crystal  case  functional  remark  result
Si$_{0.5}$Ge$_{0.5}$(100) (2×1) reconstruction with one F on each atom of the dimers  etch step (*Si)2GeF2 + F(g) → (*Si)GeF3 + *Si• (F• breaking the Ge-Si back bond, from the Ge side; once the site has reacted with 1 F2), initial first coordination shell of one Ge: F at 1.72, 1.77 Å and Si at 2.39, 2.40 Å, in-plane cell area 1.22 nm²  r2SCAN+rVV10  one random arrangement of the alloy; the path was followed in a higher electronic state  r(Ge–F) for the newly formed bond, product 1.73 Å
(2×1) Ge(100) with one hydrogen atom chemisorbed on each atom of the surface dimers  etch step (*Ge)2(*GeH)GeH + HF(g) + H2O(g) → (*Ge)2(*GeH)GeF + H2(g) + H2O(g) (HF replacing H, with H2O as the proton's relay), 1.28 nm² surface cell  r2SCAN+rVV10  -  length of the new germanium–fluorine bond in the reaction product 1.77 Å